Simulation summary

When Ta3CrW2C3 (space group P3m1) is calculated with BEEF-vdW, the volume is 12.8 Å³/atom.
We ran HSE03 on Ir2Ga5 (space group C2/c, no. 15) (under uniaxial strain of -2% in the [010] direction) and found that its calculated band gap E_g is 0.00 eV.
We ran r2SCAN+rVV10 on In2ZrCl6 (space group P-31m) and found that its enthalpy of formation is -1.62 eV per atom.
We ran r2SCAN+SOC on WHf2Se3Te3 (space group Cm, no. 8) (pressure: 4 GPa) and found that its electronic DOS in a window of about ±0.2 eV centered on the Fermi energy is 0.433 states/eV per atom.